Simulation summary

Crystal	Symmetry	Functional	Remark	Magnetic moment per atom [μB/atom]
NiNd₂Sb₄	P4̄m2, tetragonal	r2SCAN+rVV10	4f moments left out	0.00
SrGa2Te4	Cccm	DFT (r2SCAN)	-	0.00
NaRbTe₅	Cm, monoclinic	DFT (r2SCAN)	-	0.00
SnPt₂	I4/mmm, tetragonal	DFT (r2SCAN)	-	0.00
La6TaO12	R-3	r2SCAN+rVV10	-	0.05
Zr30GaSn18Si5	R-3m	DFT (r2SCAN)	-	0.00
Mg2TeO5	Cmcm	r2SCAN+rVV10	-	0.00
CaNi3	R-3m	DFT-LDA	the magnetic order is undecided	0.00
Pr2Ni2Ag	Cmmm	DFT (r2SCAN)	4f moments left out	0.00
face-centered cubic thallium	-	DFT (r2SCAN)	-	0.00
Ga₉Ru₃Ho₂	Cmcm, orthorhombic	DFT (r2SCAN)	4f moments left out	0.00
germanium disulfide	I4̄2d, tetragonal	DFT (r2SCAN)	-	0.00
SnIn₆Ba	P4/mmm, tetragonal	DFT (r2SCAN)	-	0.00
Al₃Sm₅BaSi₉ON₂₀	P1, triclinic	DFT (r2SCAN)	4f moments left out	0.00
CrBi₁₇Y₆O₃₆	P1, triclinic	r2SCANh	the magnetic order is undecided	0.05
PdAsSe	P213	DFT (r2SCAN)	-	0.00